With PBE, we obtain for MoNb₃N₄ (Pmm2) an electronic DOS in a window of about ±0.4 eV centered on the Fermi energy of 0.254 states/eV per atom.
Calculations on germanium on the arsenic site (GeAs) (site 1 of 2) in Pd₂As (P6̄2m) (11.1% Ge-doped) with PBEsol yield an electronic DOS in a window of about ±0.4 eV centered on the Fermi energy of 0.488 states/eV per atom.
With PBE, we obtain for aluminum on the tin site (AlSn) in SnAg₆Sb (Pmm2) (1 in every 4 substituted) an electronic DOS in a window of about ±0.4 eV centered on the Fermi energy of 0.280 states/eV per atom.
With PBEsol, we obtain for Al₆CuNi₂Pt (P3m1) an electronic DOS in a window of about ±0.4 eV centered on the Fermi energy of 0.226 states/eV per atom.
With PBEsol, we obtain for manganese on the rhodium site (MnRh) in Al₂RhRu₃Ti₂ (P4/mmm) (1 in every 4 substituted) an electronic DOS in a window of about ±0.4 eV centered on the Fermi energy of 0.482 states/eV per atom.
Calculations on indium on the silicon site (In_{Si}) (site 2 of 2) in VSiC₂ (P3m1) (1 in every 8 substituted) with LDA (remark: doubtful: the average over energy may be far from the value at the Fermi level itself, and can even change the other way) yield an electronic DOS in a window of about ±0.4 eV centered on the Fermi energy of 0.446 states/eV per atom.
With PBEsol, we obtain for copper on the nickel site (CuNi) (next to 8 Ni and 4 Pt) in Ni₃Pt (Cmmm) (8.33% Cu-doped) an electronic DOS in a window of about ±0.4 eV centered on the Fermi energy of 1.444 states/eV per atom, a spin polarization near EF of -50.95 % and a maximum spin magnetic moment on a single atom of 0.756 μ_B.
Calculations on In substituting for Sn in SnGe (F-43m) (1 in 16) with LDA (remark: doubtful) yield an electronic DOS in a window of about ±0.4 eV centered on the Fermi energy of 0.120 states/eV per atom.
With PBE, we obtain for AgAu₃Pt (P1) an electronic DOS in a window of about ±0.4 eV centered on the Fermi energy of 0.342 states/eV per atom.
With PBEsol, we obtain for Cd substituting for Pd in C15 CaPd2 (Fd-3m) (1 in 16) an electronic DOS in a window of about ±0.4 eV centered on the Fermi energy of 0.487 states/eV per atom.
With LDA, we obtain for a sheet of SnTiSe4 an electronic DOS in a window of about ±0.4 eV centered on the Fermi energy of 0.311 states/eV per atom.
With WC, we obtain for zirconium on the niobium site (ZrNb) in Al₂RuNb (I4̄m2) (20% Zr-doped) an electronic DOS in a window of about ±0.4 eV centered on the Fermi energy of 0.477 states/eV per atom.
Calculations on W₂VGe₆ (C2/m) with PBE yield an electronic DOS in a window of about ±0.4 eV centered on the Fermi energy of 0.361 states/eV per atom.
Calculations on Ru₃TiO₈ (R3̄) with LDA yield an electronic DOS in a window of about ±0.4 eV centered on the Fermi energy of 0.671 states/eV per atom.
With PBEsol, we obtain for a neutral As-on-Ge antisite in BeGeAs2 (P3m1) (36-atom cell) an electronic DOS in a window of about ±0.4 eV centered on the Fermi energy of 0.139 states/eV per atom.
Calculations on Sn₂GeSi (P3m1) with PBEsol yield an electronic DOS in a window of about ±0.4 eV centered on the Fermi energy of 0.157 states/eV per atom.
Calculations on RuFeBiTiO₆ (R3) with PBEsol yield an electronic DOS in a window of about ±0.4 eV centered on the Fermi energy of 0.584 states/eV per atom, a spin polarization near EF of -49.40 %, a maximum spin magnetic moment on a single atom of 3.575 μ_B and an alloy formation enthalpy from the R3 parent compounds TiBiRu₂O₆ and TiBiFe₂O₆ of -16.17 meV per atom.
With GFN1-xTB (tight binding), we obtain for tin on a lattice site (SnGe) in diamond-cubic germanium (Fd3̄m) (1 in every 32 substituted) an electronic DOS in a window of about ±0.4 eV centered on the Fermi energy of 0.060 states/eV per atom.
Calculations on chlorine on the carbon site (ClC) in TaTiC₂ (R3̄m) (1 in every 14 substituted) with PBEsol yield an electronic DOS in a window of about ±0.4 eV centered on the Fermi energy of 0.296 states/eV per atom.
Calculations on TiHf₂N₃ (C2/m) with WC yield an electronic DOS in a window of about ±0.4 eV centered on the Fermi energy of 0.367 states/eV per atom.
With PBEsol, we obtain for a neutral magnesium-on-platinum antisite (MgPt) (next to 2 Li, 2 Mg and 8 Pt) in Pt₄MgLi (P6̄) (36-atom host supercell) an electronic DOS in a window of about ±0.4 eV centered on the Fermi energy of 0.516 states/eV per atom.
With PBEsol, we obtain for a neutral chlorine monovacancy (VCl) (next to 1 Ge and 1 Hg) in HgCs₂GeCl₆ (Amm2) (30-atom host supercell) an electronic DOS in a window of about ±0.4 eV centered on the Fermi energy of 0.057 states/eV per atom.
With PBEsol, we obtain for Au substituting for Fe (next to 4 Co, 4 Fe and 4 Ni) in Fe5Co2PtNi2 (P4mm) (10% Au) an electronic DOS in a window of about ±0.4 eV centered on the Fermi energy of 0.930 states/eV per atom, a spin polarization near EF of -50.48 %, a M_tot per cell of 33.83 μ_B and a maximum spin magnetic moment on a single atom of 2.851 μ_B.
With PBEsol, we obtain for tin on the aluminum site (SnAl) in B2 cobalt monoaluminide (Pm3̄m) (1 in every 16 substituted) (remark: doubtful) an electronic DOS in a window of about ±0.4 eV centered on the Fermi energy of 0.498 states/eV per atom.
With PBE, we obtain for Ti substituting for W (site 1 of 3) in TaW3GeSi7 (Cm) (11.1% Ti) an electronic DOS in a window of about ±0.4 eV centered on the Fermi energy of 0.244 states/eV per atom.
With PBE, we obtain for NiPdSi₂ (Pmc2₁) an electronic DOS in a window of about ±0.4 eV centered on the Fermi energy of 0.272 states/eV per atom.
With PBEsol, we obtain for ZnCuSe₂ (R3m) an electronic DOS in a window of about ±0.4 eV centered on the Fermi energy of 0.480 states/eV per atom.
Calculations on SnSr₂SbP₂ (P4mm) with PBE+D3(BJ) (remark: doubtful) yield an electronic DOS in a window of about ±0.4 eV centered on the Fermi energy of 0.255 states/eV per atom.
Calculations on a neutral oxygen monovacancy (VO) (site 2 of 2) in Al₂CaSrO₆ (P4/mmm) (30-atom host supercell) with PBE (remark: doubtful) yield an electronic DOS in a window of about ±0.4 eV centered on the Fermi energy of 0.480 states/eV per atom.
With r2SCAN, we obtain for iron on the vanadium site (Fe_{V}) in VTa₂B₆ (R3̄m) (1 in every 4 substituted) an electronic DOS in a window of about ±0.4 eV centered on the Fermi energy of 0.328 states/eV per atom and a maximum spin magnetic moment on a single atom of 3.044 μ_B.
Calculations on ZrHfC₂ (R3̄m) with PBEsol (remark: doubtful) yield an electronic DOS in a window of about ±0.4 eV centered on the Fermi energy of 0.142 states/eV per atom.
Calculations on molybdenum on a lattice site (MoMn) in elemental manganese (Fm3̄m) (12.5% Mo-doped) with AM05 yield an electronic DOS in a window of about ±0.4 eV centered on the Fermi energy of 1.443 states/eV per atom, a M_tot per cell of 0.006 μ_B and a maximum spin magnetic moment on a single atom of 0.065 μ_B.